First-principles data

single gas-phase pair of neutral B and Nb atoms, zero of energy at infinitely separated atoms, lowest electronic state obtained | scalar-relativistic CCSD(T) (remark: not checked against measurements) | pair potential V(r) at r = 0.125 Å: 9543.7 eV | pair potential V(r) at r = 0.15 Å: 6890.9 eV | pair potential V(r) at r = 0.2 Å: 4022.6 eV | pair potential V(r) at r = 0.25 Å: 2613.8 eV | pair potential V(r) at r = 0.3 Å: 1768.6 eV | pair potential V(r) at r = 0.35 Å: 1216.5 eV
bare α-quartz SiO2(0001), closed by siloxane bridges, etch step (*O)4Si + HF(g) + HF(g) → (*O)3SiF + *OH + HF(g) (HF breaking the Si-O back bond, with a second HF as the proton's relay), 1.44 nm² surface cell | r2SCAN+rVV10 (remark: one edge is a state of the slab's back) | pre-reaction highest occupied energy level of the slab with respect to vacuum: -8.78 eV | LUMO level of the slab before the etch step (E_vac = 0): -2.26 eV | vacuum-referenced energy of the slab's highest occupied state after reaction and desorption of any volatile product: -8.63 eV | slab LUMO energy vs. vacuum after reaction, with any gas-phase product removed: -2.39 eV